Relaxed structures from a DFT study of P on C's site next to a vacancy of Si in SiC (P63mc); 4H polytype

They can include metastable forms, forms that only their symmetry keeps from distorting, and reference structures, such as a clean host or a free molecule. Many lattices were held, and may come from another functional. Learned potentials proposed many of the starting structures, and made any amorphous part.

A supercell with the defect (47 C, 1 P and 47 Si atoms, charge -3), relaxed in r2SCAN:
95
Lattice="9.2337 5.3311 0 -9.2337 5.3311 0 0 5.3311 10.0772" pbc="T T T"
P -1.536 2.666 1.363
C 1.579 2.665 1.888
C -6.154 5.329 1.888
C 3.077 5.329 1.888
C 6.135 5.292 1.887
C -3.098 5.366 1.887
C 0.023 5.369 1.887
C -4.617 7.995 1.894
C -1.539 7.997 1.886
C 1.54 7.997 1.894
C 4.577 7.996 1.885
C 0.02 10.625 1.888
Si 0.067 1.738 2.51
Si -4.613 4.439 2.509
Si 1.538 4.44 2.511
Si 4.61 4.429 2.516
Si -1.536 4.522 2.511
Si -6.141 7.106 2.514
Si -3.081 7.12 2.517
Si 0.006 7.121 2.517
Si 3.067 7.105 2.514
Si 6.091 7.067 2.507
Si -1.538 9.774 2.514
Si 1.547 9.761 2.516
C 1.541 4.44 4.411
C -1.537 4.459 4.414
C -6.151 7.101 4.412
C -3.074 7.114 4.413
C 0 7.114 4.413
C 3.077 7.101 4.412
C 6.146 7.103 4.41
C -4.619 9.768 4.416
C -1.538 9.773 4.41
C 1.544 9.768 4.416
C 4.617 9.77 4.409
C 0.013 12.432 4.411
Si -3.08 5.339 5.046
Si 0.004 5.34 5.047
Si 3.079 5.327 5.046
Si -7.69 7.995 5.044
Si 1.538 7.991 5.05
Si 4.614 7.994 5.044
Si 7.696 8.001 5.014
Si -3.076 10.661 5.046
Si -0.001 10.66 5.047
Si 3.079 10.658 5.046
Si -4.614 7.992 5.05
Si -1.538 8 5.07
C 0.009 5.336 6.915
C -4.619 7.987 6.918
C -1.539 7.998 6.937
C 1.541 7.988 6.918
C 4.614 7.998 6.925
C -6.15 10.658 6.931
C -3.072 10.667 6.915
C -0.006 10.667 6.915
C 3.071 10.659 6.93
C 6.145 10.666 6.915
C -1.54 13.337 6.912
C 1.539 13.329 6.926
Si -1.541 6.221 7.617
Si 1.535 6.223 7.561
Si -6.15 8.881 7.572
Si -3.079 8.887 7.619
Si -0.001 8.888 7.619
Si 3.066 8.882 7.574
Si 6.155 8.896 7.565
Si -4.608 11.548 7.57
Si 1.529 11.547 7.571
Si -1.539 11.551 7.554
Si 4.619 11.553 7.562
Si -0.003 14.228 7.566
C -1.541 6.022 9.391
C -3.249 8.987 9.393
C 0.171 8.989 9.392
C -1.538 11.554 9.446
C 1.536 6.223 9.453
C -6.189 8.888 9.459
C 3.108 8.888 9.463
C 6.139 8.855 9.455
C -4.634 11.581 9.459
C 1.558 11.583 9.46
C 4.617 11.551 9.452
C 0.014 14.19 9.457
Si -0.034 5.334 10.045
Si -4.597 8.025 10.044
Si 1.52 8.026 10.046
Si -3.091 10.634 10.044
Si 0.016 10.638 10.044
Si 6.187 10.662 10.044
Si 4.617 7.998 10.072
Si -6.158 10.665 10.061
Si 3.082 10.665 10.062
Si -1.539 13.324 10.058
Si 1.539 13.331 10.071

A supercell with the defect (47 C, 1 P and 47 Si atoms, charge -3), relaxed in HSE06:
95
Lattice="9.2337 5.3311 0 -9.2337 5.3311 0 0 5.3311 10.0772" pbc="T T T"
P -1.536 2.665 1.357
C 1.579 2.665 1.889
C -6.154 5.329 1.888
C 3.077 5.329 1.889
C 6.135 5.292 1.888
C -3.098 5.366 1.888
C 0.023 5.369 1.888
C -4.617 7.995 1.895
C -1.539 7.997 1.886
C 1.54 7.997 1.894
C 4.577 7.996 1.886
C 0.021 10.625 1.888
Si 0.067 1.738 2.511
Si -4.613 4.439 2.509
Si 1.538 4.44 2.511
Si 4.61 4.429 2.516
Si -1.536 4.521 2.512
Si -6.141 7.105 2.514
Si -3.081 7.12 2.517
Si 0.005 7.121 2.517
Si 3.067 7.105 2.514
Si 6.091 7.067 2.508
Si -1.538 9.774 2.513
Si 1.547 9.761 2.516
C 1.541 4.439 4.411
C -1.537 4.458 4.414
C -6.152 7.101 4.413
C -3.075 7.113 4.413
C 0 7.114 4.412
C 3.077 7.101 4.412
C 6.146 7.103 4.41
C -4.619 9.768 4.416
C -1.538 9.773 4.41
C 1.544 9.768 4.416
C 4.617 9.77 4.41
C 0.013 12.433 4.411
Si -3.08 5.338 5.045
Si 0.004 5.339 5.046
Si 3.079 5.327 5.046
Si -7.69 7.995 5.044
Si -4.614 7.991 5.049
Si 1.539 7.991 5.049
Si 4.614 7.994 5.044
Si 7.696 8.001 5.014
Si -3.076 10.661 5.045
Si -0.001 10.66 5.046
Si 3.079 10.658 5.046
Si -1.538 8 5.068
C 0.009 5.337 6.915
C -4.619 7.987 6.918
C -1.539 7.998 6.934
C 1.541 7.988 6.917
C 4.614 7.998 6.926
C -6.15 10.658 6.931
C -3.072 10.667 6.915
C -0.006 10.667 6.915
C 3.071 10.659 6.93
C 6.145 10.666 6.914
C -1.54 13.337 6.912
C 1.539 13.329 6.927
Si -1.541 6.221 7.615
Si 1.535 6.223 7.562
Si -6.149 8.881 7.573
Si -3.079 8.887 7.617
Si -0.001 8.888 7.617
Si 3.066 8.882 7.574
Si 6.156 8.897 7.566
Si -4.608 11.547 7.571
Si 1.528 11.547 7.572
Si -1.539 11.552 7.554
Si 4.619 11.553 7.562
Si -0.003 14.229 7.566
C -1.541 6.022 9.39
C -3.25 8.987 9.392
C 0.172 8.989 9.391
C -1.538 11.555 9.447
C 1.537 6.222 9.453
C -6.189 8.888 9.46
C 3.109 8.887 9.463
C 6.139 8.856 9.456
C -4.633 11.582 9.46
C 1.557 11.584 9.46
C 4.616 11.551 9.452
C 0.015 14.19 9.457
Si -0.033 5.334 10.045
Si -4.598 8.025 10.044
Si 1.52 8.026 10.045
Si -3.091 10.635 10.044
Si 0.016 10.638 10.044
Si 6.187 10.662 10.044
Si 4.617 7.998 10.072
Si -6.157 10.665 10.061
Si 3.081 10.665 10.062
Si -1.539 13.326 10.058
Si 1.539 13.331 10.071

A supercell with the defect (47 C, 1 P and 47 Si atoms, charge -3), relaxed in PBEsol:
95
Lattice="9.2337 5.3311 0 -9.2337 5.3311 0 0 5.3311 10.0772" pbc="T T T"
Si 4.617 2.666 0.001
Si 1.539 8 0
P -1.534 2.665 1.214
C 1.574 2.665 1.892
C -6.155 5.33 1.891
C 3.078 5.33 1.892
C 6.137 5.294 1.89
C -3.096 5.362 1.89
C 0.023 5.366 1.89
C -4.617 7.995 1.898
C -1.539 7.996 1.889
C 1.54 7.997 1.898
C 4.582 7.997 1.888
C 0.018 10.628 1.891
Si 0.033 1.756 2.495
Si -4.612 4.438 2.511
Si 1.537 4.44 2.513
Si 4.612 4.432 2.521
Si -1.533 4.486 2.495
Si -6.145 7.106 2.519
Si -3.079 7.116 2.521
Si 0.004 7.119 2.521
Si 3.072 7.106 2.518
Si 6.123 7.083 2.492
Si -1.538 9.774 2.515
Si 1.546 9.764 2.52
C 1.541 4.441 4.413
C -1.537 4.454 4.408
C -6.151 7.103 4.417
C -3.073 7.113 4.416
C 0 7.114 4.416
C 3.078 7.102 4.415
C 6.151 7.105 4.405
C -4.618 9.769 4.42
C -1.538 9.772 4.411
C 1.544 9.769 4.419
C 4.618 9.771 4.411
C 0.008 12.434 4.407
Si -3.077 5.337 5.044
Si 0.001 5.338 5.045
Si 3.079 5.328 5.049
Si -7.693 7.995 5.042
Si 4.618 7.993 5.042
Si 7.696 8.001 5.017
Si -3.075 10.664 5.045
Si -0.002 10.662 5.045
Si 3.08 10.659 5.049
Si -4.613 7.992 5.053
Si -1.538 8 5.069
Si 1.538 7.992 5.052
C 0.005 5.338 6.919
C -4.616 7.989 6.925
C -1.539 7.999 6.939
C 1.538 7.99 6.924
C 4.614 7.998 6.927
C -6.151 10.658 6.935
C -3.072 10.665 6.919
C -0.007 10.664 6.92
C 3.071 10.659 6.934
C 6.148 10.667 6.919
C -1.54 13.337 6.916
C 1.537 13.329 6.929
Si -1.542 6.225 7.618
Si 1.534 6.223 7.565
Si -6.15 8.881 7.575
Si -3.076 8.886 7.62
Si -0.004 8.888 7.621
Si 3.065 8.882 7.576
Si 6.156 8.897 7.568
Si -4.608 11.548 7.572
Si 1.528 11.547 7.573
Si -1.54 11.553 7.557
Si 4.619 11.553 7.565
Si -0.005 14.229 7.569
C -1.543 6.057 9.413
C -3.218 8.97 9.414
C 0.139 8.972 9.415
C 1.536 6.222 9.458
C -6.184 8.887 9.461
C 3.103 8.887 9.466
C 6.14 8.859 9.458
C -4.631 11.577 9.462
C -1.538 11.555 9.451
C 1.555 11.58 9.462
C 4.616 11.551 9.456
C 0.013 14.194 9.46
Si -4.599 8.022 10.053
Si 1.522 8.022 10.056
Si -3.089 10.637 10.054
Si 0.014 10.643 10.053
Si -6.157 10.665 10.066
Si 3.081 10.664 10.067
Si 6.182 10.661 10.054
Si 9.204 10.665 10.056
Si -1.539 13.327 10.063

A supercell with the defect (47 C, 1 P and 47 Si atoms, charge -3), relaxed in RPBE:
95
Lattice="9.2337 5.3311 0 -9.2337 5.3311 0 0 5.3311 10.0772" pbc="T T T"
Si 4.617 2.666 0
P -1.535 2.665 1.239
C 1.574 2.665 1.892
C -6.155 5.33 1.891
C 3.078 5.33 1.892
C 6.137 5.294 1.89
C -3.096 5.362 1.89
C 0.022 5.366 1.89
C -4.617 7.995 1.898
C -1.539 7.996 1.888
C 1.54 7.997 1.897
C 4.582 7.997 1.888
C 0.018 10.628 1.891
Si 0.036 1.755 2.498
Si -4.612 4.438 2.511
Si 1.537 4.439 2.513
Si 4.612 4.432 2.52
Si -1.534 4.488 2.498
Si -6.145 7.106 2.518
Si -3.079 7.116 2.52
Si 0.004 7.119 2.521
Si 3.072 7.106 2.518
Si 6.121 7.082 2.495
Si -1.538 9.774 2.515
Si 1.546 9.764 2.52
C 1.541 4.44 4.412
C -1.537 4.454 4.409
C -6.151 7.102 4.416
C -3.073 7.114 4.415
C -0.001 7.114 4.415
C 3.078 7.102 4.415
C 6.151 7.105 4.406
C -4.618 9.769 4.419
C -1.538 9.772 4.411
C 1.544 9.769 4.419
C 4.618 9.771 4.411
C 0.009 12.434 4.407
Si -3.078 5.337 5.044
Si 0.001 5.338 5.045
Si 3.079 5.328 5.048
Si -7.693 7.995 5.043
Si 4.617 7.993 5.043
Si 7.696 8.001 5.016
Si -3.075 10.664 5.045
Si -0.002 10.662 5.045
Si 3.08 10.659 5.048
Si -4.613 7.992 5.052
Si -1.538 8 5.07
Si 1.538 7.992 5.052
C 0.005 5.338 6.918
C -4.616 7.989 6.924
C -1.539 7.999 6.939
C 1.538 7.99 6.923
C 4.614 7.998 6.927
C -6.151 10.658 6.934
C -3.072 10.665 6.919
C -0.007 10.664 6.919
C 3.071 10.659 6.933
C 6.148 10.667 6.918
C -1.54 13.337 6.915
C 1.537 13.329 6.928
Si -1.542 6.225 7.619
Si 1.534 6.222 7.564
Si -6.15 8.881 7.574
Si -3.076 8.886 7.621
Si -0.004 8.887 7.622
Si 3.065 8.882 7.576
Si 6.156 8.897 7.568
Si -4.608 11.547 7.572
Si 1.528 11.547 7.573
Si -1.54 11.553 7.557
Si 4.619 11.553 7.565
Si -0.005 14.229 7.568
C -1.542 6.06 9.412
C -3.215 8.968 9.413
C 0.136 8.97 9.413
C 1.536 6.223 9.457
C -6.184 8.887 9.461
C 3.103 8.886 9.466
C 6.14 8.859 9.458
C -4.63 11.577 9.461
C -1.538 11.554 9.45
C 1.555 11.58 9.462
C 4.617 11.551 9.456
C 0.013 14.194 9.46
Si -4.596 8.023 10.051
Si 1.519 8.023 10.053
Si -3.088 10.635 10.052
Si 0.014 10.639 10.052
Si -6.157 10.665 10.065
Si 3.081 10.665 10.066
Si 6.185 10.663 10.052
Si 9.202 10.666 10.054
Si -1.539 13.326 10.062
Si 1.539 13.331 10.076
